First-principles data

crystal; functional; remark; thermochemical threshold at 0 K [eV]
gas-phase dissociative electron attachment e⁻ + HfCl3(OPh) → HfCl2(OPh) + Cl⁻; B2GP-PLYP-D3(BJ)//ωB97X-D3(BJ); not checked against measurements; 1.81